When a (101)-oriented Ti5Se4 surface (space group I4/m) (9.7 Å slab) is calculated with DFT (LDA), the work function is 3.41 eV. When a sheet of ordered Zr0.75Ti0.25S2 (space group R-3m) (2-layer slab) is calculated with rVV10, the electron affinity is 5.79 eV. We ran TM on a neutral Si vacancy defect (site 1 of 5) in Si5C (space group P2/m) (calculated in a cell of 24 atoms) and found that its density of states within about 0.4 eV of the Fermi level is 0.156 states/eV per atom. We ran hybrid DFT (HSE06) on a Ni-on-Pt substitution (site 1 of 5) in WPt14Pd (space group P4/mmm) (1 of 28 replaced) (remark: doubtful) and found that its net spin moment of the cell is 8.122 μB. When neutral antisite Sn on the Co sublattice in Fe2CoSn (space group F-43m) (calculated in a cell of 32 atoms) is calculated with DFT (r2SCAN), the density of states within about 0.4 eV of the Fermi level is 0.562 states/eV per atom, the spin polarisation near the Fermi level is -42.68 %, the net spin moment of the cell is 48.86 μB and the largest spin moment on one atom is 3.020 μB. We ran hybrid DFT (HSE06) on Al3B2P3As2 (space group R3m) and found that its calculated widest gap near the Fermi level is 1.183 eV and its calculated gap between filled and empty levels is 1.183 eV. We ran HISS on MgAg2GeS4 (space group I-4) and found that its calculated smallest direct gap is 2.982 eV. When a (010)-oriented K2ZrF6 surface (space group C2/c) (11.4 Å slab) is calculated with TM (remark: doubtful: it includes the strain energy of another functional's geometry), the surface energy is 0.37 J/m2. We ran hybrid DFT (HSE06) on neutral antisite Ti on the Bi sublattice in Ti4CuBi2 (space group C2/c) (vs. pure elements, 28 atoms/cell) (remark: doubtful: it includes the strain energy of another functional's geometry) and found that its formation energy is 1.60 eV. We ran SevenNet-l3i5 (machine-learned potential) on Ag substituting for Ti in Ti2Pd3 (space group C2/m) (1 in 12) and found that its substitution energy is 1.07 eV. We ran WC on Cd substituting for In in TiAgZnIn (space group P4mm) (1 in 8) and found that its density of states within about 0.4 eV of the Fermi level is 0.615 states/eV per atom. When a neutral Ca vacancy in CaCuZnAl (space group R3m) (32-atom cell, from the pure elements) is calculated with DFT (r2SCAN), the formation energy is 2.48 eV. When CdO (space group Pm-3n) is calculated with BLYP, the formation energy is -1.14 eV/atom. Experiment gives CdO (cubic, Fm-3m) a formation enthalpy of -60.86 kcal/mol (298 K). We ran PET-MAD-S 1.6 (machine-learned potential) on a neutral I-on-Mo antisite in Mo3Se3I (space group R-3) (28-atom cell, from the pure elements) and found that its formation energy is 4.45 eV. When neutral antisite Nb on the Mo sublattice in TaNbWMo (space group Cmm2) (vs. pure elements, 36 atoms/cell) is calculated with DFT (r2SCAN), the formation energy is 0.14 eV. When a Zr-on-Nb substitution in Ta2NbCN2 (space group P3m1) (1 of 4 replaced) is calculated with r2SCAN+SOC, the density of states within about 0.4 eV of the Fermi level is 0.431 states/eV per atom. We ran r2SCAN+SOC on a neutral W vacancy defect (site 2 of 2) in ordered TaW0.75Mo0.25 (space group Pmmm) (calculated in a cell of 32 atoms) (remark: doubtful: the average over energy may be far from the value at the Fermi level itself, and can even change the other way) and found that its density of states within about 0.4 eV of the Fermi level is 0.829 states/eV per atom. We ran r2SCAN+D3(BJ) on Ta2ZnBr5Cl (space group Cm) and found that its formation energy is -0.98 eV/atom. We ran DFT (r2SCAN) on HgGa4Sb4Se (space group R3m) and found that its lattice constant a is 4.342 Å and its lattice constant c is 53.19 Å. When a (100)-oriented Y2MnAsO8 surface (space group I-4m2) (7.1 Å slab) is calculated with HISS, the magnetic moment is 0.17 μB/atom. When the (101) surface of Au5Ag4Ge (space group P4/mmm) (8.6 Å film) is calculated with DFT (r2SCAN), the surface energy is 0.97 J/m2. When a S-on-F substitution in Cs3H2F (space group I4/mmm) (1 of 5 replaced) is calculated with DFT (r2SCAN), the net spin moment of the cell is 0.999 μB and the largest spin moment on one atom is 0.334 μB. We ran DFT (LDA) on a (001)-oriented LaRhSn2 surface (space group Cmcm) (9.2 Å slab) (remark: doubtful: it includes the strain energy of another functional's geometry) and found that its surface energy is 1.16 J/m2. We ran optPBE-vdW on ordered RhAl1.5In1.5 (space group Pmc21) and found that its density of states within about 0.4 eV of the Fermi level is 0.384 states/eV per atom and its energy of mixing from RhIn3 and RhAl3 in the Pnma structure is 57.54 meV/atom.